First-principles data

Calculations on Sb2AsS2 (C2/m, no. 12) (carriers: electrons) with HSE06 yield a smallest HSE06 direct gap between the first and second conduction bands near the band edge (up to 5 eV) of 0.42 eV.
Calculations on SrZnF4 (C2/c, no. 15) with HSE06 yield a formation energy per atom of -3.2 eV per atom.
With PBEsol, we obtain for SrHf3N4 (P63/mmc, no. 194) a formation energy per atom of -1.7 eV per atom.
With PBEsol, we obtain for Nb3Mo (Fm-3m, no. 225) a ρ(300 K) for 8 nm × 8 nm wire of 16.4 μΩ·cm.
Calculations on Hf2C (P-3m1, no. 164) with a learned potential, harmonic, on a structure that the potential relaxed and DFT didn't yield a lowest zone-center optical phonon frequency (MLIP, imaginary shown as negative) of 131 cm⁻¹, a maximum phonon frequency at Γ from a machine-learned interatomic potential (no NAC) of 579 cm⁻¹, a MLIP-predicted frequency of the softest cell-doubling mode (negative for an unstable mode) of 36 cm⁻¹, a most negative phonon frequency (MLIP, 0 if no imaginary modes) of 0 cm⁻¹, an upper limit of the phonon spectrum predicted by an ML potential of 620 cm⁻¹ and a MLIP-predicted mean phonon wavenumber of 280 cm⁻¹.
With Boltzmann equation in r2SCAN+U, we obtain for Na2CuFeO4 (P2/m, no. 10) (remark: without scattering by spins) a r2SCAN+U anisotropy ratio (max/min) of the lattice thermal conductivity at room temperature of 2.08, a smallest eigenvalue of the κ_lat tensor (r2SCAN+U, T = 300 K) of 7.80 W m⁻¹ K⁻¹ and a κ_l,avg (300 K, phonon BTE, r2SCAN+U) of 13.08 W m⁻¹ K⁻¹.
With HSE06+D3, we obtain for CuBe2AlTe4 (I-42m, no. 121) a computed electronic band gap of 2.3 eV.
With r2SCAN+rVV10, we obtain for InTeCl (P21/c, no. 14) a magnetization M of 0.0 Bohr magnetons per atom.
Calculations on Pd5Se8 (F-43m, no. 216) with r2SCAN+rVV10 yield a computed electronic band gap of 0.0 eV.
Calculations on InAsS4 (P2/m, no. 10) with r2SCAN+rVV10 yield a formation energy per atom of -0.2 eV per atom.
Calculations on the YAl2Ge2 (10-13) surface (P-3m1, no. 164) with r2SCAN yield a surface energy per unit area of 0.8 J m⁻².
With r2SCAN+U, we obtain for Mn5Fe4O12 (P-1, no. 2) a volumetric mass density of 4.90 g/cm^3 and a formation energy with respect to competing phases of 8 meV atom⁻¹.
With r2SCAN, we obtain for BaNdAl3O7 (Cmm2, no. 35) a formation energy per atom of -3.4 eV per atom.
With strained cells' stresses (r2SCAN+rVV10), we obtain for Tl2HfTe3 (P21/m, no. 11) (temperature: 600, carriers: electrons, doping: 19) a longitudinal modulus used as AMSET input of 53 GPa.
Calculations on CdBeSe2 (I-42d, no. 122) with DD-r2SCANH with spin-orbit coupling yield a computed electronic band gap of 3.2 eV.
With r2SCAN, we obtain for TmSbO4 (P-1, no. 2) a volume of 12 Å³/atom.